compound  system  functional  remark  mean displacement of the anions along the polar axis from the cubic fluorite positions [Å]
polar orthorhombic (Pca21) ZrO2 with uncompensated vacancies on 1.56% of the O sites  (001) film at 0% biaxial strain, Zr32O63 cell  r2SCAN+rVV10  -  0.298
magnesium-doped ZrO2 in the polar Pca2_1 phase, Mg on 6.25% of cation sites with compensating V_O on 3.12% of O sites  (001) film, biaxial strain ε = 0%, one quasi-random cation arrangement in a Zr30Mg2O62 cell  r2SCAN+rVV10  the polar phase is strongly distorted  0.206